DFT-r2SCAN predicts that T2-Ta5B2Si has a unit-cell parameter a of 6.215 angstrom and a c-axis lattice parameter of 11.55 angstrom.
DFT-r2SCAN gives substitutional W on the Ta site (W_Ta) (7-fold site) in orthorhombic Ta3B4 (Immm) (sublattice concentration 1/15) a unit-cell parameter a of 3.131 angstrom, a b of 3.277 angstrom, a c-axis lattice parameter of 13.99 angstrom, an average distance from the dopant site to its 7 nearest neighbors of 2.382 angstrom and a change in cell volume per atom of -0.524 %.